DFT results

V_O defect in the interface region of a-Al2O3 on a-SiO2 (1.2 Å into the amorphous Al2O3 from interface 2, at a site bonded to 2 Al) was studied in r2SCAN (remark: one site in one model; includes a wider rearrangement of the stack; not converged with the cell's size; a lower structure may be missing; the same calculation in HSE06 missed its lab check), where its thermodynamic transition level ε(+2/0) relative to the valence band maximum of amorphous Al2O3 equals 1.84 eV.
Within harmonic transition-state theory on optB88-vdW//rev-vdW-DF2, the reaction CH3NH2* → CH2NH2* + H* on Cu(111) (remark: the same calculation in rev-vdW-DF2 missed its lab check on barriers) is found to have a lg(k_fwd/s⁻¹) at 200 °C of -1.4, a lg(k_fwd/s⁻¹) at 300 °C of 1.1, a lg(k_fwd/s⁻¹) at 400 °C of 2.9, a log10 k_b (s⁻¹ per site, unit coverages) at 300 °C of 9.0 and a log10 of the reaction probability per gas-surface collision at 300 °C of -8.2.
Within ωB97M-V/SMD//B3LYP-D4 with no outer waters, the aqueous-phase complex formation equilibrium [Fe(H2O)6]³⁺ + C2H4NO2⁻ ⇄ [Fe(C2H5NO2)(OH)(H2O)4]²⁺ + H2O (ligand, in any protonation state: glycinate) (remark: this method missed its lab check; the method's mean absolute error on like measurements is 8.1 log units) is found to have a log stability constant (log₁₀ K) at 25 °C of 24.3 and a ΔG°_rxn(25 °C) of -138.5 kJ mol⁻¹.
polar orthorhombic (Pca21) HfO2 with Ca on 9.38% of the cation sites and compensating vacancies on 4.69% of the O sites (stress-free, one quasi-random Hf29Ca3O61 cell) was studied in r2SCAN (remark: not checked against measurements; the polar phase is strongly distorted; a more distorted form of the stress-free polar phase is lower), where its average ion-clamped dielectric constant ε_∞ equals 4.52.
The (H_i–C_O) defect complex in m-zirconium oxide (charge 0, spin 1/2, on the O site with 3 Zr at a mean 2.09 Å, about C1 symmetry, nucleus: C with 1 H at 1.10 Å and 3 Zr at 2.20 to 2.33 Å, part of the defect and with the most spin) was studied in r2SCAN on HSE06 geometries (remark: this charge is never the stable one), where its ∫(ρ↑ − ρ↓) dV over the atom's Voronoi cell equals 0.683 electrons.
Within one-shot HSE06 on r2SCAN+rVV10 orbitals and geometries, a freestanding anatase-phase (I41/amd) TiO2 nanosheet with (101) faces and 4 cation layers (2×1 cell, with 1 NH3 taken up on each face per 39 Å² cell) (remark: this method missed its lab check; sensitive to the arrangement of H; the k-mesh can miss a band edge) is found to have an E_vac − E_VBM(bulk) on the side with the higher vacuum level of 6.49 eV and an ionisation energy I from bulk E_v at the face with lower E_vac of 6.45 eV.
Within ωB97M-V//ωB97X-D3(BJ), the reactant complex of the gas-phase reaction MoO2Br2 + Si(OOH)(OSiH3)3 → MoO2(OOSi(OSiH3)3)Br + HBr (singlet; second reactant: a molecular model of a hydroperoxide; surface modeled: silica) (remark: not checked against measurements) is found to have a relative enthalpy at 298 K (vs. separated reactants) of -48.2 kJ mol⁻¹.
Within r2SCAN-D4//PBE0-D3(BJ), the gas-phase reaction [PbMe2]2 → 2 PbMe2 (remark: not checked against measurements) is found to have an enthalpy of dissociation at 298 K of 67.1 kJ mol⁻¹.
a rutile TiO2 supercell (8 formula units) with 1 Al and 1 Ta substituting for Ti atoms (lowest arrangement found, (110) film clamped to the lattice of MoO2, space group Cm, the ideal rutile cell's axes a ≤ b) was studied in PBEsol (remark: not checked against measurements; for one orientation of the dopants; the cell is polar, so this may be a frozen ferroelectric's response; undoped rutile TiO2 comes out much too soft; includes local shifts around the defects), where its point-charge polarization with formal ionic charges equals 3.7 μC/cm².
Within HSE06, interstitial W in h-BN (P63/mmc) (remark: a lower state may be missing; spin-orbit coupling matters here, and is left out; less sure for a partly filled d or f shell; the host's gap may be too narrow; this method missed its lab check) is found to have a (2+/+) CTL above the VBM of 1.19 eV, a (2+/+) CTL below the CBM of 4.33 eV, a (+/0) CTL above the VBM of 2.79 eV and a (+/0) CTL below the CBM of 2.73 eV.
An In atom (bonded to 5 O and 1 H; to 6 O without the defect; 2.32 Å from the defect) at an O vacancy holding one H (charge +1; as H on metal; the missing O was bonded to 4 In; nearest metals In at 1.9 Å, In at 2.2 Å, In at 2.3 Å, In at 2.5 Å and In at 3.7 Å) in amorphous In2O3 was studied in r2SCAN (remark: such values missed their lab check, which had only other elements; a learned potential made the glass), where its C_Q(¹¹⁵In) equals 277 MHz and its asymmetry parameter of the nuclear quadrupole interaction equals 0.22.
The reaction O-H* + Ru(tmm)(CO)3 → O-Ru(CO)3(tmm·H)* (Ru(tmm)(CO)3 = tricarbonyl(trimethylenemethane)ruthenium) at a full inhibitor layer of octylphosphonic acid (bound by OctPO3H2 + OH* → PC8H18O3* + H2O; 0.7 per nm²) on methylated amorphous SiO2 (a model of SiOCH), with 2.8 Si-CH3 and 1.4 OH per nm² (1.45 nm² cell, gas at 10 Pa) was studied in transition-state theory on optB88-vdW//r2SCAN+rVV10 (remark: not checked against measurements; one patch of a glass that a learned potential made; the slab may have a lower form; with estimated vibrations), where its log10[k(250 °C)/s⁻¹] for the adsorbed precursor state reacting equals -11.2.
A C atom (in C4F5; bonded to 2 C) of reacted hexafluorobutadiene (split into C4F5 (on Hf and O) and F (on Hf)) on clean m-HfO2(-111) (coverage 0.76 per nm²) was studied in r2SCAN+rVV10 (remark: other products may be lower), where its d_min(C–C) equals 1.28 Å, its largest bonded C–C distance equals 1.30 Å and its height above the topmost non-hydrogen atom of the adsorbate-free surface equals 3.1 Å.
monoclinic P21/c Hf0.5Zr0.5O2 with 6.25% cation-site Sc doping and 1.56% of O sites vacant for charge compensation (clamped to the polar phase's (001) plane at -1% biaxial strain, in its own lowest orientation, one quasi-random Hf15Zr15Sc2O63 cell) was studied in r2SCAN+rVV10, where its effective coordination of Sc atoms equals 6.2, its average length of bonds to Sc equals 2.118 Å, its effective coordination of Hf atoms equals 6.6, its average length of bonds to Hf equals 2.114 Å, its effective coordination of Zr atoms equals 6.6 and its average length of bonds to Zr equals 2.127 Å.
Measurements on Si (Fd-3m) find a defect level above the valence band of 0.34 eV (for Pd, acceptor, deep level). Within r2SCAN, a Pd_Si center in silicon-I (in its lowest form at each charge) (remark: the spin is unsure) is found to have a (0/-) CTL above the VBM of 0.70 eV, a dε(0/-1)/dP, referenced to the VBM of -1 meV/GPa and a linear pressure coefficient of E_CBM − ε(0/-1) of -17 meV/GPa.
A C atom (bonded to 3 H and Si; C-Si 1.87 Å) of intact adsorbed SiMe3(NMe2) on Ru(0001), with a quarter layer of O in hcp hollows (2×2) (coverage 0.99 per nm²) was studied in RPBE ΔSCF on r2SCAN+rVV10 geometries (remark: not checked against measurements), where its shift in carbon 1s binding energy, after adding the work function of the surface without adsorbate, from that of C bonded to 3 H and one Si in N,N-dimethyltrimethylsilylamine vapour equals -0.85 eV.
Within harmonic transition-state theory on optB88-vdW//rev-vdW-DF2, the reaction SiCl2* → SiCl* + Cl* on Si-terminated ZrSi2(021) (axes c < a < b) (remark: the same calculation in rev-vdW-DF2 missed its lab check on barriers; the saddle is mainly another motion than the bond's breaking) is found to have a lg(k_fwd/s⁻¹) at 200 °C of 9.5, a lg(k_fwd/s⁻¹) at 300 °C of 10.0, a lg(k_fwd/s⁻¹) at 400 °C of 10.3, a log10 k_b (s⁻¹ per site, unit coverages) at 300 °C of 3.4 and a log10 of the reaction probability per gas-surface collision at 300 °C of 0.0.
Within r2SCAN+rVV10, 2L PtS2 with antiparallel AbC-AcB stacking order (sites lettered from the bottom, anions in capitals) (remark: not checked against measurements) is found to have an E_VBM relative to the top-surface vacuum level, at k = Γ + 0.25(K − Γ) of -6.111 eV, a contribution of layer 1 from the bottom to the valence band maximum of 54 %, a contribution of layer 2 from the bottom to the valence band maximum of 46 %, a CBM energy vs. the upper vacuum level (at 0.50 of Γ→M) of -4.756 eV, a fraction of the CBM state localized on layer 1 from the bottom of 42 % and a fraction of the CBM state localized on layer 2 from the bottom of 58 %.
Within transition-state theory on r2SCAN+rVV10, the reaction O-[C3H7Cl2Si]* + MoO2Cl2 → O-MoOCl2(O[C3H7Cl2Si])* at a full inhibitor layer of trichloro(propyl)silane (bound by Si(nPr)Cl3 + H* → SiC3H7Cl2* + HCl; 2.7 per nm²), less one molecule per cell, on amorphous Al2O3 with 7.2 OH per nm² (1.11 nm² cell, gas at 10 Pa) (remark: not checked against measurements; from a constrained structure, not a true saddle; one patch of a glass that a learned potential made; the product can fall back, so it assumes a further step that takes 1 s; the slab has a lower form; with estimated vibrations) is found to have a log10 of net reaction events per site per second at 250 °C, disregarding competing reactions of -5.6, a log10 of net reaction events per site per second at 400 °C, disregarding competing reactions of -7.5 and a log10 of net reaction events per site per second at 550 °C, disregarding competing reactions of -8.8.
Within ωB97X-D3(BJ), gaseous VO2(OH)⁺ (doublet, cation of: hydroxodioxovanadium) is found to have an energy of zero-point vibrations of 0.524 eV, a lowest vibrational frequency in the harmonic approximation of 195 cm⁻¹ and a maximum harmonic vibrational wavenumber of 3771 cm⁻¹.
Within scalar-relativistic ωB97M-V, the aluminum–potassium neutral-atom pair in isolation (lowest electronic state found, classical scattering by the repulsive part of the potential, by centre-of-mass energy) (remark: not checked against measurements) is found to have a transport cross section at 100 eV of 3.37 Å², a transport cross section at 300 eV of 1.72 Å², a transport cross section at 1000 eV of 0.749 Å² and a transport cross section at 3000 eV of 0.316 Å².
Within PBE0-D3(BJ), gaseous In(vinyl)Cl2 is found to have a μ of 3.72 D, a HOMO energy level of -8.55 eV, a calculated HOMO-LUMO energy gap of 6.57 eV, a ZPVE of 115.1 kJ mol⁻¹, an absolute entropy at 298 K (standard state) of 375 J/(mol K) and a harmonic wavenumber of the most intense infrared absorption of 369 cm⁻¹.
the wurtzite polymorph of Al0.67Sc0.33N with P substituting for 2.08 of every 100 anions (stress-free, one quasi-random Al32Sc16PN47 cell) was studied in r2SCAN+rVV10 (remark: this method missed its lab check), where its k_t² equals 19.1 %.
The reaction HfCl4 → HfCl4* (between the inhibitors) at a full inhibitor layer of trimethoxy(propyl)silane (bound by Si(nPr)(OMe)3 → SiC5H13O2* + CH2O* + ½ H2; 2.0 per nm²) on clean Mo(110) (1.54 nm² cell, gas at 10 Pa) was studied in transition-state theory on rev-vdW-DF2//r2SCAN+rVV10 (remark: not checked against measurements; from a constrained structure, not a true saddle; the inhibitors move aside, over an unknown barrier; the top may be a constrained point on the way into the layer; with estimated vibrations), where its Arrhenius activation energy at 250 °C, relative to the adsorbed state equals 0.61 eV, its log10[k(250 °C)/s⁻¹] for the adsorbed precursor state reacting equals 6.2, its log10 of the rate constant of the reverse reaction in s⁻¹ at 250 °C equals -4.2 and its log10 of the reactive uptake coefficient at 250 °C equals -7.2.